Simulation summary

formula, space group, case, method, remark, result, measured
fcc cobalt metal, -, -, WC, doubtful: it includes the strain energy of another functional's geometry, energy relative to the hcp structure 22.25 meV/atom, -
TaNb2VO10, Amm2, -, optB88-vdW, -, computed band gap 1.9 eV, -
CaC6, Pm-3m, -, DFT (LDA), -, computed band gap 0.0 eV, "CaC6 (R-3m): band gap = 0 eV (a metal, no gap)"
orthorhombic ZnAl2O4 (zinc aluminate), No. 62, -, DFT-PBE, -, computed smallest direct gap 3.168 eV, -
rhombohedral Ti2Ge, No. 166, -, DFT (LDA), doubtful: it includes the strain energy of another functional's geometry, formation energy -0.2 eV/atom, -
trigonal AlSbO4 (aluminium antimonate), No. 152, +3% biaxial strain parallel to (0001), PBE+D3, -, volume 15 Å³/atom, -
monoclinic Pt2CoRuSi4, No. 6, -, PET-OMat-S (machine-learned potential), -, formation energy -0.6 eV/atom, -
trigonal ZnMn3Te4, No. 164, -, PET-OMat-S (machine-learned potential), -, formation energy -0.1 eV/atom, -